Within transition-state theory on r2SCAN+rVV10, HfCl4 adsorbed on a full inhibitor layer of benzotriazole (bound by benzotriazole + NH2* → C6H4N3* + NH3; 3.4 per nm²) on amorphous Si₃N₄ with 4.3 NH₂ and 4.3 NH per 100 Å² of surface (A = 1.16 nm² per cell) (remark: not checked against measurements; one patch of a glass that a learned potential made; the slab has a lower form; with estimated vibrations) is found to have a Arrhenius activation energy of molecular desorption (250 °C) of 0.54 eV, a log10 of the prefactor of molecular desorption in s⁻¹ (250 °C) of 16.5, a log10 of the rate constant of molecular desorption in s⁻¹ (150 °C) of 10.0, a log10 of the rate constant of molecular desorption in s⁻¹ (250 °C) of 11.2 and a log10 of the rate constant of molecular desorption in s⁻¹ (350 °C) of 12.1. An O atom (bonded to 1 In and 3 Zn; 3.12 Å from the defect) at an O vacancy (charge 0; the missing O was bonded to 4 Zn; nearest metals Zn at 1.5 Å, Zn at 1.8 Å, Zn at 1.9 Å, Zn at 2.8 Å and Zn at 3.3 Å) in amorphous In-Ga-Zn oxide (In:Ga:Zn = 1:1:4) was studied in HSE06 on r2SCAN geometries (remark: such values missed their lab check; a learned potential made the glass; the sign means little, as η is near 1), where its quadrupole coupling C_Q of ¹⁷O equals -4.20 MHz. the reaction CHCHCHCHC* → CCHCHCHC* + H* on Ir(211) was studied in rev-vdW-DF2 (remark: not checked against measurements), where its reaction energy (each species adsorbed separately) equals -0.28 eV. the gas-phase dissociative ionization e⁻ + AlMe2(OiPr) → AlMe(OiPr) + CH3⁺ + 2 e⁻ was studied in PBE0-D3(BJ)//ωB97X-D3(BJ) (remark: not checked against measurements), where its thermochemical threshold energy at 0 K equals 13.37 eV. An O atom (bonded to 2 In and 2 Zn; 3.76 Å from the defect) at an O vacancy holding one H (charge -1; as H on metal; the missing O was bonded to 1 In, 1 Ga and 2 Zn; nearest metals Ga at 1.5 Å, In at 1.9 Å, Zn at 2.2 Å, In at 3.0 Å and In at 3.6 Å) in amorphous In-Ga-Zn oxide (In:Ga:Zn = 2:1:2) was studied in LAK on r2SCAN geometries (remark: such values missed their lab check; a learned potential made the glass; metals trap two of the electrons, and in HSE06 such forms are almost never as stable as charge +1), where its quadrupole coupling C_Q of ¹⁷O equals -1.77 MHz. Within r2SCAN, one impact of a neutral 30 eV Ar atom on (0001) plane of graphite (incident along the normal, on a line that passes 0.70 Å from C at the top and 0.72 Å from C at the top, slab at 0 K, at the moment of the greatest force on the projectile) (remark: not checked against measurements; one trajectory, not a mean) is found to have a potential energy (relative to the slab at rest and the projectile far away) of 15.37 eV. Within HSE06-D3(BJ)//r2SCAN+rVV10 with a CCSD(T) cluster correction, the etch step H(g) → H (on the site's own Si), with the surface's Ge-Si parted (the first reaction of H• near the Si-Ge dimer bond of (*Ge)2(*GeH)SiH; Ge in place of three of the site's Si neighbours) on Si(100)-(2×1) passivated with one H per dimer atom (two per dimer) (surface area of 1.18 nm² per cell) (remark: not checked against measurements) is found to have a reaction energy (from the separated reactants to the product) of -1.06 eV. Within DD-PBE0, O_i defect in amorphous Ga-Zn oxide, cation ratio Ga:Zn = 1:1 (at a site where it rests at charge 0 as a peroxide ion, with O bonded to Ga at 1.94 Å, Zn at 2.05 Å, Zn at 2.06 Å, and O bonded to Zn at 1.95 Å, Zn at 2.33 Å, Zn at 2.41 Å) (remark: a learned potential made the glass; not checked against measurements, and a related check on crystals missed; a single hole may be bound too weakly; one site in one model) is found to have an effective correlation energy U of -0.51 eV.